DFT results

Calculations on Zn$_4$Au$_3$Pd$_2$ [C2/m] with r²SCAN yield a mean interband ε2 from 800 to 2500 nm of 25. With r²SCAN, we obtain for NaCaAlF6 [P21/c] a calculated band gap of 8.00 eV.